First-principles data

a Si dangling bond (backed by three C) near the interface of SiO2 on the polar faces of 4H-SiC, 0.8 Å into the 4H-SiC from interface 1, the Si face, (0001), of 4H-SiC against SiO2, total charge 0, reaction: Si-H → bare Si + H in a nearby bond by RPBE (remark: one path at one site in one model; the bonds that change differ from those named; a lower spin state wasn't relaxed; the same calculation in HSE06 missed its lab check) -> energy of the transition state relative to the neutral passivated site alone 3.92 eV